Simulation summary

| crystal | space group | functional | electron eff. mass (ab plane) [m₀] | c-axis electron effective mass [m₀] |
|---|---|---|---|---|
| MgNiCm$_{2}$O$_{6}$ | R$\bar{3}$ | r²SCAN+U | 2.6 | 1.7 |